DFT results

h-BN (space group P6_3/mmc), vacancy on the B sublattice, at the measured lattice, charge 0, spin 1/2, about C2v symmetry, nucleus: B with 3 N at 1.41 to 1.46 Å, 2.96 Å from the atom with the most spin, mean of 2 alike by HSE06 hybrid DFT (remark: may be spin-contaminated) => e²qQ/h for ¹¹B 3.47 MHz, quadrupole asymmetry parameter 0.21, Voronoi atomic spin population ρ -0.006 electrons, atomic s spin population ρs (PAW sphere) 0.001 electrons, spin-up minus spin-down p occupation in the atom's PAW sphere 0.002 electrons